DFT results

We ran r²SCAN+rVV10 on the reaction O-H* + NbF5 → O-NbF4* + HF (first ligand exchange) on (101) surface of α-cristobalite SiO2 with 4.9 Q³ silanols per nm² (simulation box cross-sectional area: 1.63 nm2) (remark: this method missed its lab check on barriers) and found that its reaction barrier with respect to the adsorbed initial state is 0.66 eV, its barrier height measured from the separated reactants is -0.58 eV, its reverse activation energy relative to the adsorbed products is 0.51 eV and its maximum rise in energy from any state to a later one on the full reaction and desorption profile is 1.19 eV.

We ran HSE06-D3(BJ)//r²SCAN+rVV10 with a CCSD(T) cluster correction on the reaction O-H* + AlCl3 → O-AlCl2* + HCl (first ligand exchange) on Si(100)-(2×1), with one OH and one H on each dimer, and every OH on the same side of the row (1.18 nm² cell) (remark: r2SCAN+rVV10 missed its lab check on barriers) and found that its reaction barrier with respect to the adsorbed initial state is 1.07 eV, its barrier height measured from the separated reactants is -0.99 eV and its reverse activation energy relative to the adsorbed products is 0.69 eV.